Calculated properties

Calculations on ScAlN2 (Pmmn) (+1.5% uniaxial strain along [100]) with DFT-r2SCAN yield a theoretical electronic band gap of 1.31 eV.